[DD-PBE0 on HSE06 geometries] c-In2O3, Te(O), charge +1, spin 1/2, about C1 symmetry, nucleus: In with 6 O at 2.13 to 2.22 Å, 5.51 Å from the atom with the most spin (remark: this charge is never the stable one): indium-115 quadrupole coupling constant eQV_zz/h = -107 MHz, spin density integrated over the atom's Voronoi cell = 0.003 electrons